Calculations on Y2CuScTe5 (Cmc21) with r2SCAN+rVV10 yield an electron effective mass along [100] of 0.32 m_0, an electron effective mass along c of 0.53 m_0 and an electron effective mass along the b axis of 0.59 m_0.
Calculations on Sc2MnAl3 (R-3m) with DFT-r2SCAN yield a relative change in magnetic moment per unit volumetric strain, (dM/M)/(dV/V) of 0.75 and a K of 90.1 GPa.
With DFT-r2SCAN, we obtain for Fe3Ir (P4/mmm) a μ0M of 2.20 T and a spin polarization P at the Fermi energy of -23 %.
Calculations on CaLaAsS (R3m) with r2SCAN+rVV10 shifted to the HSE06 gap yield a calculated excess of the optical onset over the energy gap of 0.47 eV, a direct optical absorption onset E_onset at 10 μm⁻¹ of 1.95 eV, an α at 589 nm (direct transitions only) of 15 per μm and an ideal PCE at 0.5 μm absorber thickness (direct transitions only) of 19.2 %.